{"formula": "Ag₄AuSn", "sg": "C2", "xc": "r2SCAN+SOC", "E_form [eV per atom]": -0.02}
{"formula": "Y₂NiZn", "sg": "P4/mmm", "xc": "PBEsol", "ρλ perpendicular to the c-axis [10⁻¹⁶ Ω m²]": 12.38, "ρ0λ along c [10⁻¹⁶ Ω m²]": 16.58, "νH": 0.302, "vL (polycrystal) [km/s]": 4.517, "transverse acoustic velocity vT in polycrystalline form [km/s]": 2.406, "θD^el [K]": 294.2}